Calculated properties

Cr3FeB2 (space group Fmm2); r²SCAN; C44 175 GPa; C55 231 GPa; C66 195 GPa